Simulation summary

According to PW91, ordered Sc0.5Al0.5N (space group P3m1) (+1.6% biaxial strain in the (0001) plane) has a calculated smallest direct gap of 3.118 eV. According to DFT-PBEsol, HfSiC2 (space group P3m1) (-1.6% biaxial strain in the (0001) plane) has a lattice constant a of 3.311 Å, a lattice constant c of 5.410 Å, a density of 7.456 g/cm³, a mean distance to the nearest neighbour of 1.940 Å, a shortest distance from C to its first shell of neighbours of 1.854 Å and a longest distance from C to its first shell of neighbours of 2.236 Å.